compound	case	theory	remark	result
transition state of the gas-phase protolysis Pt(CH3)2(cod) + PH3 → Pt(CH3)(PH2)(cod) + CH4	singlet path, step 2 of 2; cod: 1,5-cyclooctadiene	ωB97X-D3(BJ)	-	d(H–C) for the bond formed by the reaction 1.55 angstrom; MBO of the H–C bond that forms in the reaction 0.39
a-SiO₂ (4.1 OH/nm²)	band of the symmetric Si-C stretch of CH3 bonded to Si (mixed with the motion of the slab's own bonds; symmetric Si-O stretch of O bonded to two Si; one mode per cell) at the reacting site after the step O-H* + SiMe3(NMe2) → O-SiMe2(NMe2)* + CH4, 1.5 nm² cell	r2SCAN+rVV10	one small patch, and a learned potential made the glass; noisy force constants; the product may have lower forms	longitudinal Cartesian force constant between the bonded atoms 15.7 eV/Å²
gas-phase reaction AlMeCl2(SMe2) → AlMeCl2 + Me2S	-	a collision-limit estimate on ωB97M-V//PBE0-D3(BJ)	not checked against measurements	upper bound on log10(k∞/s⁻¹) at 200 °C 7.4; upper bound on log10(k∞/s⁻¹) at 300 °C 9.3; upper bound on log10(k∞/s⁻¹) at 400 °C 10.6
BF₃ on clean monoclinic HfO₂(001)	coverage 0.95 per nm², reacted: split into BF2 (on Hf and O) and F (on Hf), 1 B-F bond opened	HSE06-D3//r2SCAN+rVV10	not checked against measurements; the surface is metastable, as it has a lower form; other products may be lower	reactive adsorption energy E_ads vs. gas-phase adsorbate (more negative = stronger binding) -4.30 eV